Calculated properties

| crystal | system | theory | remark | result |
|---|---|---|---|---|
| amorphous In-Ga oxide (In:Ga = 3:1) | In atom (bonded to 6 O; 3.40 Å from the defect) at an O vacancy holding one H (charge +1; as H on metal; the missing O was bonded to 4 In; nearest metals In at 2.0 Å, In at 2.2 Å, In at 2.4 Å, In at 2.6 Å and In at 3.3 Å) | HSE06 on r2SCAN geometries | such values missed their lab check, which had only other elements; a learned potential made the glass; the sign means little, as η is near 1 | ¹¹⁵In quadrupolar coupling constant C_Q -154 MHz |
| amorphous oxide with a metal composition of In:Ga:Zn = 2:3:1 | In atom (bonded to 6 O at 2.09 to 2.61 Å), quenched structure 7, no defects | HSE06 on r2SCAN geometries | such values missed their lab check, which had only other elements; a learned potential made the glass | ¹¹⁵In quadrupolar coupling constant C_Q 181 MHz |
| amorphous In-Ga mixed oxide with a molar In-to-Ga ratio of 1:2 | In atom (bonded to 5 O; 3.75 Å from the defect) at an O vacancy holding one H (charge -1; as H on metal; the missing O was bonded to 3 In and 1 Ga; nearest metals Ga at 1.8 Å, In at 2.2 Å, In at 2.4 Å, In at 2.7 Å and Ga at 2.8 Å) | HSE06 on r2SCAN geometries | such values missed their lab check, which had only other elements; a learned potential made the glass; metals trap two of the electrons, and in HSE06 such forms are almost never as stable as charge +1; includes a lasting rearrangement of the glass | ¹¹⁵In quadrupolar coupling constant C_Q 221 MHz |
| amorphous oxide with a metal composition of In:Ga:Zn = 1:1:2 | In atom (bonded to 6 O; 3.78 Å from the defect) at an O vacancy holding one H (charge -1; as H on metal; the missing O was bonded to 1 In, 1 Ga and 2 Zn; nearest metals In at 2.0 Å, Zn at 2.0 Å, Zn at 2.1 Å, Ga at 2.2 Å and Zn at 3.4 Å) | HSE06 on r2SCAN geometries | such values missed their lab check, which had only other elements; a learned potential made the glass; metals trap two of the electrons, and in HSE06 such forms are almost never as stable as charge +1 | ¹¹⁵In quadrupolar coupling constant C_Q -173 MHz |
| amorphous oxide with a metal composition of In:Ga:Zn = 4:1:1 | In atom (bonded to 6 O; 3.84 Å from the defect) at an O vacancy holding one H (charge +1; as H on metal; the missing O was bonded to 4 In; nearest metals In at 2.1 Å, In at 2.2 Å, In at 2.3 Å, In at 2.8 Å and In at 3.8 Å) | r²SCAN | such values missed their lab check, which had only other elements; a learned potential made the glass | ¹¹⁵In quadrupolar coupling constant C_Q 227 MHz; EFG tensor asymmetry 0.89 |
| amorphous oxide with a metal composition of In:Ga:Zn = 10:1:1 | In atom (bonded to 6 O; 3.85 Å from the defect) (the lower in coupling of 2 such) at an O vacancy (charge +2; the missing O was bonded to 2 In and 1 Zn; nearest metals Zn at 1.7 Å, In at 2.5 Å, In at 2.6 Å, In at 3.4 Å and In at 3.5 Å) | r²SCAN | such values missed their lab check, which had only other elements; a learned potential made the glass; the sign means little, as η is near 1 | ¹¹⁵In quadrupolar coupling constant C_Q 130 MHz; EFG tensor asymmetry 0.96 |
| amorphous oxide with a metal composition of In:Ga:Zn = 1:4:1 | In atom (bonded to 6 O; 3.01 Å from the defect) at interstitial H (charge -1; as a hydroxyl; nearest metals Ga at 2.4 Å, Ga at 2.6 Å, Zn at 2.7 Å, Ga at 2.8 Å and In at 3.0 Å) | HSE06 on r2SCAN geometries | such values missed their lab check, which had only other elements; a learned potential made the glass; it may ionize in a larger cell; metals trap two of the electrons, and in HSE06 such forms are almost never as stable as charge +1 | ¹¹⁵In quadrupolar coupling constant C_Q 180 MHz |
| amorphous oxide with a metal composition of In:Ga:Zn = 2:1:3 | In atom (bonded to 6 O; 3.93 Å from the defect) at interstitial H (charge -1; as H on metal; nearest metals Zn at 1.7 Å, In at 1.9 Å, Zn at 2.9 Å, Zn at 3.4 Å and Ga at 3.5 Å) | r²SCAN | such values missed their lab check, which had only other elements; a learned potential made the glass; usually not the lowest form at this charge; includes a lasting rearrangement of the glass | ¹¹⁵In quadrupolar coupling constant C_Q 196 MHz; EFG tensor asymmetry 0.07 |
| amorphous In-Ga-Zn oxide (In:Ga:Zn = 2:1:1) | In atom (bonded to 5 O; to 6 O without the defect; 2.69 Å from the defect) at an O vacancy (charge +2; the missing O was bonded to 1 In, 2 Ga and 1 Zn; nearest metals Ga at 2.1 Å, Ga at 2.3 Å, In at 2.7 Å, Ga at 3.0 Å and Zn at 3.0 Å) | HSE06 on r2SCAN geometries | such values missed their lab check, which had only other elements; a learned potential made the glass; includes a lasting rearrangement of the glass | ¹¹⁵In quadrupolar coupling constant C_Q 283 MHz |
| amorphous oxide with a metal composition of In:Ga:Zn = 5:1:6 | In atom (bonded to 6 O; 3.82 Å from the defect) at interstitial H (charge -1; as H on metal; nearest metals Zn at 1.6 Å, In at 2.0 Å, In at 3.3 Å, In at 3.3 Å and Zn at 3.4 Å) | LAK on r2SCAN geometries | such values missed their lab check, which had only other elements; a learned potential made the glass; usually not the lowest form at this charge | ¹¹⁵In quadrupolar coupling constant C_Q 172 MHz |
| melt-quenched amorphous InGaZnO4 (quench rate 270 K/ps) | In atom (bonded to 6 O; 2.79 Å from the defect) at an O vacancy (charge +2; the missing O was bonded to 1 In and 2 Ga; nearest metals Ga at 2.0 Å, In at 2.1 Å, In at 2.8 Å, Ga at 3.0 Å and Ga at 3.1 Å) | HSE06 on r2SCAN geometries | such values missed their lab check, which had only other elements; a learned potential made the glass | ¹¹⁵In quadrupolar coupling constant C_Q 55 MHz |
| amorphous In-Zn mixed oxide with a molar In-to-Zn ratio of 5:1 | In atom (bonded to 6 O at 2.07 to 2.63 Å), quenched structure 5, no defects | HSE06 on r2SCAN geometries | such values missed their lab check, which had only other elements; a learned potential made the glass | ¹¹⁵In quadrupolar coupling constant C_Q -212 MHz |
| amorphous In-Zn oxide (In:Zn = 2:1) | In atom (neighbours O at 2.01, 2.10, 2.11 and 2.13 Å; nearest metal In at 3.19 Å; 2.47 Å from the defect) at an O vacancy (charge +2; the missing O was bonded to 4 In; nearest metals In at 2.3 Å, In at 2.4 Å, In at 2.5 Å, In at 2.8 Å and Zn at 3.4 Å) | LAK on r2SCAN geometries | such values missed their lab check, which had only other elements; a learned potential made the glass | ¹¹⁵In quadrupolar coupling constant C_Q -222 MHz; EFG tensor asymmetry 0.88 |
| amorphous oxide with a metal composition of In:Ga:Zn = 3:2:1 | In atom (bonded to 5 O at 2.10 to 2.17 Å), quenched structure 4, no defects | HSE06 on r2SCAN geometries | such values missed their lab check, which had only other elements; a learned potential made the glass | ¹¹⁵In quadrupolar coupling constant C_Q 264 MHz |
| amorphous In-Ga mixed oxide with a molar In-to-Ga ratio of 2:1 | In atom (bonded to 6 O at 2.04 to 2.47 Å), quenched structure 6, no defects | HSE06 on r2SCAN geometries | such values missed their lab check, which had only other elements; a learned potential made the glass | ¹¹⁵In quadrupolar coupling constant C_Q 434 MHz |
| amorphous oxide with a metal composition of In:Ga:Zn = 3:1:1 | In atom (with a share of the trapped electrons; neighbours O at 2.16, 2.17, 2.30 and 2.36 Å; nearest metal Ga at 2.66 Å; 4.73 Å from the defect) at an O vacancy holding one H (charge -1; as H on metal; the missing O was bonded to 2 In and 1 Ga; nearest metals In at 2.0 Å, Ga at 2.2 Å, In at 2.3 Å, In at 3.4 Å and Ga at 3.6 Å) | LAK on r2SCAN geometries | such values missed their lab check, which had only other elements; a learned potential made the glass; metals trap two of the electrons, and in HSE06 such forms are almost never as stable as charge +1 | ¹¹⁵In quadrupolar coupling constant C_Q -321 MHz; EFG tensor asymmetry 0.38 |
| amorphous In-Zn oxide (In:Zn = 1:2) | In atom (bonded to 6 O at 2.12 to 2.43 Å), defect-free, quenched sample 7 | r²SCAN | such values missed their lab check, which had only other elements; a learned potential made the glass | ¹¹⁵In quadrupolar coupling constant C_Q 132 MHz; EFG tensor asymmetry 0.29 |
| amorphous oxide with a metal composition of In:Ga:Zn = 5:1:3 | In atom (bonded to 6 O; 3.00 Å from the defect) at an O vacancy holding one H (charge -1; as H on metal; the missing O was bonded to 1 In, 1 Ga and 1 Zn; nearest metals Zn at 1.5 Å, In at 2.1 Å, Ga at 2.5 Å, Zn at 3.3 Å and Zn at 3.4 Å) | HSE06 on r2SCAN geometries | such values missed their lab check, which had only other elements; a learned potential made the glass; it may ionize in a larger cell; metals trap two of the electrons, and in HSE06 such forms are almost never as stable as charge +1; the sign means little, as η is near 1 | ¹¹⁵In quadrupolar coupling constant C_Q 114 MHz |
| amorphous oxide with a metal composition of In:Ga:Zn = 2:1:2 | In atom (bonded to 5 O; 2.93 Å from the defect) at an O vacancy holding two H (charge 0; as two H on metals; the missing O was bonded to 2 In and 1 Zn; nearest metals Zn at 2.0 Å, In at 2.1 Å, Zn at 2.9 Å, In at 3.1 Å and Zn at 3.4 Å) | LAK on r2SCAN geometries | such values missed their lab check, which had only other elements; a learned potential made the glass; includes a lasting rearrangement of the glass | ¹¹⁵In quadrupolar coupling constant C_Q -66 MHz |
| amorphous In-Ga mixed oxide with a molar In-to-Ga ratio of 1:1 | In atom (bonded to 4 O; to 5 O without the defect; 2.33 Å from the defect) at an O vacancy (charge 0; the missing O was bonded to 3 In and 1 Ga; nearest metals Ga at 1.6 Å, In at 2.1 Å, In at 2.3 Å, In at 2.6 Å and In at 3.2 Å) | LAK on r2SCAN geometries | such values missed their lab check, which had only other elements; a learned potential made the glass | ¹¹⁵In quadrupolar coupling constant C_Q 210 MHz |
| amorphous In-Zn oxide (In:Zn = 1:5) | In atom (bonded to 6 O; 3.59 Å from the defect) at an O vacancy (charge 0; the missing O was bonded to 4 Zn; nearest metals Zn at 1.6 Å, Zn at 1.7 Å, Zn at 1.8 Å, Zn at 2.5 Å and In at 3.0 Å) | HSE06 on r2SCAN geometries | such values missed their lab check, which had only other elements; a learned potential made the glass; it may ionize in a larger cell | ¹¹⁵In quadrupolar coupling constant C_Q -112 MHz |
| amorphous In-Zn oxide (In:Zn = 1:1) | In atom (bonded to 5 O; 2.58 Å from the defect) at interstitial H (charge +1; as a hydroxyl; nearest metals In at 2.6 Å, In at 2.7 Å, In at 2.7 Å, In at 2.8 Å and In at 2.9 Å) | LAK on r2SCAN geometries | such values missed their lab check, which had only other elements; a learned potential made the glass | ¹¹⁵In quadrupolar coupling constant C_Q -118 MHz |
| amorphous oxide with a metal composition of In:Ga:Zn = 1:3:2 | In atom (bonded to 5 O at 2.04 to 2.18 Å), quenched structure 8, no defects | r²SCAN | such values missed their lab check, which had only other elements; a learned potential made the glass | ¹¹⁵In quadrupolar coupling constant C_Q -119 MHz; EFG tensor asymmetry 0.82 |
| In2O3 with an amorphous structure | In atom (bonded to 6 O; 3.16 Å from the defect) at an O vacancy holding two H (charge +2; as one H on metal and a hydroxyl; the missing O was bonded to 3 In; nearest metals In at 2.2 Å, In at 2.3 Å, In at 2.4 Å, In at 3.2 Å and In at 3.2 Å) | HSE06 on r2SCAN geometries | such values missed their lab check, which had only other elements; a learned potential made the glass | ¹¹⁵In quadrupolar coupling constant C_Q -75 MHz |